a rearranged form of amorphous Si3N4 with NH2 and NH, after adsorbing 5.2 HF per nm² (1.16 nm² cell) was studied in HSE06//r2SCAN+rVV10 (remark: a rebuilt layer, which a real surface needn't reach; one patch of a glass that a learned potential made), where its HOMO level of the slab's upper half relative to vacuum equals -6.31 eV and its lowest unoccupied eigenvalue of the upper half of the slab, aligned to the vacuum level equals -0.88 eV.
a rearranged form of bare monoclinic HfO2(001), after replacing 5.7 O per nm² by S (periodic surface cell, 1.05 nm² in area) was studied in r2SCAN+rVV10 (remark: a rebuilt layer, which a real surface needn't reach), where its HOMO level of the slab's upper half relative to vacuum equals -7.12 eV and its lowest unoccupied eigenvalue of the upper half of the slab, aligned to the vacuum level equals -4.38 eV.